Computed values

CuSc3 in Immm by PET-OMAD-S (machine-learned potential) -> cell volume per atom 19.9 A^3/atom
Ni2NbTe2Se in P2_1/m, atomically thin sheet, 1 layer by HSE06+D3(BJ) (remark: doubtful) -> vacuum work function 4.98 eV
In4RhCa in Pmma, Pb_In center (next to 2 Ca, 8 In and 2 Rh), 1 in 16 by v2-sregTM -> D(E) averaged from about 0.4 eV below to about 0.4 eV above E_F 0.269 states/eV per atom
Sn2Pd9Fe in P4/mmm, neutral H_i center, 24-atom cell, from the pure elements by PBEsol -> formation energy -0.41 eV